DFT results

crystal & case & functional & result \\
\hline
bixbyite O₃Y₂ & nitrogen at the oxygen position, defect charge of -1 & r²SCAN & Y Bader charge averaged over 3 atoms located 2.2 Å from the center of the defect 2.14 e; Q_Y (Bader, single atom at r = 2.3 Å from the defect centre) 2.15 e; O Bader charge averaged over 4 atoms located 3.0 Å from the center of the defect -1.47 e; Q_O (Bader, single atom at r = 3.2 Å from the defect centre) -1.47 e; O Bader charge averaged over 4 atoms located 3.5 Å from the center of the defect -1.47 e; O Bader charge averaged over 2 atoms located 3.7 Å from the center of the defect -1.47 e \\
one Y atom on free-standing monolayer 1H-WS2 with a vacancy of one W and three of its S neighbours (cut from the upper face) & where it lands from below & r²SCAN+rVV10 & atoms-in-molecules (AIM) charge on Y 1.73 e; m_Hirshfeld(Y) 0.01 μ_B; total magnetisation 1 μ_B; minimum Y–S distance 2.51 Å; minimum Y–W distance 3.00 Å \\